DFT results

r²SCAN+rVV10 with HSE06 band edges run on germanium monosulfide (space group P21/m, no. 11), S_i, growth conditions giving the lowest defect formation energy (remark: The perfect crystal gains by a distortion that a defect or a carrier set off in another calculation, so it is probably unstable at 0 K, and these numbers are for the undistorted form) finished: formation energy at the VBM for charge state +2 = 2.34 eV, formation energy at the VBM for charge state +1 = 1.98 eV, formation energy at the VBM for charge state 0 = 1.62 eV, formation energy at the VBM for charge state -1 = 2.64 eV
r²SCAN with HSE06 band edges run on normal spinel magnesium orthotitanate (space group Fd-3m, no. 227), F_O, growth conditions giving the lowest defect formation energy finished: formation energy at the VBM for charge state +1 = -3.40 eV, formation energy at the VBM for charge state 0 = 1.12 eV, formation energy at the VBM for charge state -1 = 6.52 eV